Hf2Sb [I4/mmm, no. 139], silicon-for-antimony substitution (Si_Sb), 1-in-16 replacement by GGA-PBEsol -> DOS near E_F (about ±0.4 eV) 0.699 states/eV per atom
A15 Mo3Ir, gallium-for-iridium substitution (Ga_Ir), 1-in-8 replacement by GGA-PBEsol -> DOS near E_F (about ±0.4 eV) 0.982 states/eV per atom
Ca3FeN3 [Cmcm, no. 63] by GGA-PBEsol -> DOS near E_F (about ±0.4 eV) 0.459 states/eV per atom, degree of spin polarisation around E_F 0.04 %, Hill shear modulus 48.21 GPa, Young's modulus (Voigt–Reuss–Hill average) 122.3 GPa, largest atomic spin magnetic moment 1.472 Bohr magnetons, ν_VRH 0.268
Ni2Cu4Al9 [P-3m1, no. 164], iron-for-nickel substitution (Fe_Ni), 1-in-6 replacement by HSE -> DOS near E_F (about ±0.4 eV) 0.169 states/eV per atom
SrMg3Ag2 [P6/mmm, no. 191] by LDA -> DOS near E_F (about ±0.4 eV) 0.510 states/eV per atom
Y2PtAl [P4/mmm, no. 123], neutral yttrium on the aluminum site (Y_Al), 32-atom supercell by r²SCAN -> DOS near E_F (about ±0.4 eV) 0.563 states/eV per atom
HfZrNbS6, neutral niobium on the zirconium site (Nb_Zr) in a sheet, 36-atom supercell by LDA -> DOS near E_F (about ±0.4 eV) 0.380 states/eV per atom
Zr3Nb2MoN6 [P-6m2], O substituting for N (site 2 of 3), 4.17% O by GGA-PBEsol -> DOS near E_F (about ±0.4 eV) 0.427 states/eV per atom
TiSnSe4 [P-1, no. 2], indium-for-tin substitution (In_Sn), 1-in-4 replacement by HISS -> DOS near E_F (about ±0.4 eV) 0.255 states/eV per atom
SrPdAs [Cmcm, no. 63] by optPBE-vdW (remark: doubtful) -> DOS near E_F (about ±0.4 eV) 0.657 states/eV per atom
Y2Cu7Al [P-4m2, no. 115], neutral copper on the aluminum site (Cu_Al), 40-atom supercell by r²SCAN -> DOS near E_F (about ±0.4 eV) 0.486 states/eV per atom
Nb2CuZn3 [P63/mmc], Al substituting for Zn, 1 in 18 by r²SCAN -> DOS near E_F (about ±0.4 eV) 0.781 states/eV per atom
Ti3VGeSi7 [P2, no. 3], neutral titanium vacancy (Vac_Ti) (next to 2 Ge, 8 Si and 4 Ti), 36-atom supercell by GGA-PBEsol -> DOS near E_F (about ±0.4 eV) 0.416 states/eV per atom
Ag2Al [P-62m, no. 189] by r²SCAN -> DOS near E_F (about ±0.4 eV) 0.253 states/eV per atom
Nb2AlC MAX phase [P63/mmc], Re substituting for Al, 1 in 8 by r²SCAN+SOC -> DOS near E_F (about ±0.4 eV) 0.412 states/eV per atom
Pt2CuAl [P4/mmm, no. 123], rhodium-for-platinum substitution (Rh_Pt), 1-in-16 replacement by r²SCAN -> DOS near E_F (about ±0.4 eV) 0.240 states/eV per atom
MgRh2Si [Fm-3m, no. 225], neutral rhodium vacancy (V_Rh), 32-atom supercell by GGA-PBEsol -> DOS near E_F (about ±0.4 eV) 0.315 states/eV per atom
Pd2BiTe3 [P-3m1], P substituting for Te, 1 in 18 by HSE -> DOS near E_F (about ±0.4 eV) 0.394 states/eV per atom
Hf5IrGa2 [Fmmm, no. 69] by optB88-vdW -> DOS near E_F (about ±0.4 eV) 1.024 states/eV per atom
δ-titanium nitride by LAK -> DOS near E_F (about ±0.4 eV) 0.404 states/eV per atom
InAlPSb [P3m1, no. 156], neutral phosphorus on the antimony site (P_Sb), 36-atom supercell by HSE -> DOS near E_F (about ±0.4 eV) 0.024 states/eV per atom
Hf4NiSi [I422, no. 97], platinum-for-nickel substitution (Pt_Ni), 1-in-4 replacement by GGA-PBEsol (remark: doubtful: the average over energy may be far from the value at the Fermi level itself, and can even change the other way) -> DOS near E_F (about ±0.4 eV) 1.036 states/eV per atom
Nb2Mo2CN3 [P2/m, no. 10] by GGA-PBEsol -> DOS near E_F (about ±0.4 eV) 0.280 states/eV per atom
EuBi2O4Br [P4/mmm, no. 123] by BEEF-vdW -> DOS near E_F (about ±0.4 eV) 0.492 states/eV per atom, degree of spin polarisation around E_F 98.08 %, largest atomic spin magnetic moment 6.024 Bohr magnetons
Rh3In3Ga [R-3m, no. 166] by WC -> DOS near E_F (about ±0.4 eV) 0.511 states/eV per atom
MgZr3N [Pm-3m, no. 221], neutral magnesium on the zirconium site (Mg_Zr), 35-atom supercell by GGA-PBEsol -> DOS near E_F (about ±0.4 eV) 0.553 states/eV per atom
Ti6AuAs2 [P31m, no. 157], neutral titanium vacancy (V_Ti) (11-fold site), 27-atom supercell by HSE (remark: doubtful: a label or description may not fit the structure that was computed) -> DOS near E_F (about ±0.4 eV) 0.580 states/eV per atom
Cd4FeOSe4 [I-4, no. 82], neutral cadmium vacancy (V_Cd), 30-atom supercell by LDA -> DOS near E_F (about ±0.4 eV) 0.338 states/eV per atom, degree of spin polarisation around E_F -66.88 %, net spin magnetic moment per cell 14 Bohr magnetons, largest atomic spin magnetic moment 3.578 Bohr magnetons
MoN [P63/mmc], Ge substituting for Mo (site 1 of 2), 1 in 16 by vdW-DF3-opt1 -> DOS near E_F (about ±0.4 eV) 0.412 states/eV per atom
La2Ir4AsP3 [P-4m2, no. 115], neutral iridium interstitial (Ir_i), 30-atom supercell by HSE12s -> DOS near E_F (about ±0.4 eV) 0.297 states/eV per atom
Zr6AuAg [I4/mmm, no. 139], neutral gold vacancy (V_Au), 32-atom supercell by SOGGA11 -> DOS near E_F (about ±0.4 eV) 0.906 states/eV per atom
Nb4InTe4Se4 [F-43m, no. 216], neutral niobium on the selenium site (Nb_Se), 52-atom supercell by r²SCAN (remark: doubtful: the cells may differ in a second way, such as a distortion that only some of them made, so their differences needn't come from the stated change) -> DOS near E_F (about ±0.4 eV) 0.422 states/eV per atom